r2SCAN run on Al1 B1 In2 N4 (space group R3m) finished: volume = 11.8 Å³/atom
HSE06+D3(BJ) run on C2H4Sb4 (space group Cc) finished: volume = 18.4 Å³/atom